First-principles data

harmonic phonons in HSE06 (with PBEsol+U's Born charges) predicts that O6VY3 (R-3, #148) has a root-mean-square displacement of O along one axis at 298 K by HSE06 of 0.078 Å and a mean frequency of O's phonons by HSE06 of 406 cm⁻¹.

harmonic phonons in HSE06 (as a correction to r2SCAN's) gives kotoite (magnesium orthoborate) a root-mean-square displacement of O along one axis at 298 K by HSE06 of 0.071 Å and a mean frequency of O's phonons by HSE06 of 524 cm⁻¹.